First-principles data

BaLa5Te8 in I-4 by r2SCAN+rVV10 => shear modulus 26 GPa, Young's modulus 67 GPa
Sc2Ir5BeB2 in P4/mbm, (211) surface by r²SCAN => surface energy 2.59 J/m²
alpha-Ge3N4 by HSE06 => theoretical least direct gap 3.85 eV, theoretical band gap with spin-orbit coupling 3.80 eV
GaAl4Sb5 in Imm2, #44 by HSE06 => formation energy -0.28 eV per atom
SrGa2Te4 in Cccm, #66, elements: Ga and Te by r²SCAN => energy of the cheapest swap of Ga and Te 3.87 eV
CaIrGe3 in I4mm, #107, (100) slab by r²SCAN => adsorption energy of H by r2SCAN -0.47 eV
Ag2SiF6 in P-3m1, #164, (0001) slab by r2SCAN+rVV10 (remark: about 0.3 eV more on a face of like energy; the crystal distorts in a learned potential) => semilocal electron affinity 4.18 eV, semilocal ionisation energy 7.05 eV
Sc3C4 in P4/mnc, #128 by r²SCAN => volume 12.1 Å³ per atom